Simulation summary

amorphous phase of In-Ga-Zn-O with 2:1:3 cation stoichiometry, O atom (bonded to 2 In, 1 Ga and 1 Zn; 3.06 Å from the defect) at an O vacancy (charge +2; the missing O was bonded to 1 In, 1 Ga and 2 Zn; nearest metals Zn at 2.1 Å, Zn at 2.1 Å, In at 2.4 Å, Ga at 2.6 Å and In at 3.0 Å) | HSE06 on r2SCAN geometries (remark: such values missed their lab check; a learned potential made the glass) | nuclear quadrupole coupling constant C_Q of ¹⁷O: 3.15 MHz
gas-phase reaction AlH2(tBu) → AlH3 + Me2C=CH2 | ωB97M(2)//PBE0-D3(BJ) (remark: the same calculation in ωB97M-V missed its lab check) | single-step enthalpy barrier at 298 K: 122.5 kJ mol⁻¹
thermal ALD of Ir on Ir(111) from Ir(Me-amd)(CO)2, then chd, doses: 10 Pa for 2 s then 100 Pa for 10 s, with 5 s purges, Me-amd: N,N'-dimethylacetamidinate, chd: 1,3-cyclohexadiene | a mean-field microkinetic model on r2SCAN+rVV10//rev-vdW-DF2 (worse than guessing on published processes) (remark: this model missed its lab check; the model has no sink for the precursor's carbon, so any that stays limits growth; no growth of Ir, with solid C favoured; that may be false, as this functional puts deposition too far uphill) | net Ir growth per cycle at 300 °C: 0.038 atoms/nm² | net Ir growth per cycle at 400 °C: 0.062 atoms/nm²
bare Pd(111) surface, Si atom (in C3H9Si; bonded to 3 C, and to Pd of the surface) of the adsorbed product of the step SiMe3(NMe2) → SiMe3* + NMe2*, at a coverage of 0.95/nm² | PBEsol ΔSCF on r2SCAN+rVV10 geometries (remark: its lab check passed, but had no case like this; the product may have lower forms) | Si 2p3/2 BE (vs. E$_{F}$, one-point calibration to experiment): 99.31 eV